DFT results

crystal  system  functional  remark  Hf 4f7/2 core-level shift with respect to the substrate line [eV]  initial-state contribution to the substrate-referenced hafnium 4f7/2 binding-energy shift [eV]  ΔBE_final(Hf 4f7/2) vs. substrate peak [eV]
(-111)-oriented monoclinic HfO$_2$ after surface hydroxylation (2.3 × 10¹⁴ terminal and 2.3 × 10¹⁴ bridging OH groups/cm²)  surface Hf atom (bonded to 6 O, and to S of the adsorbate; 1.8 Å below the adsorbate-free surface's top heavy atom) beside intact adsorbed MeSH, θ = 0.76 nm⁻²  r2SCAN ΔSCF on r2SCAN+rVV10 geometries  its lab check passed, but had no case like this; less sure for a transition metal in a compound  0.11  0.11  0.00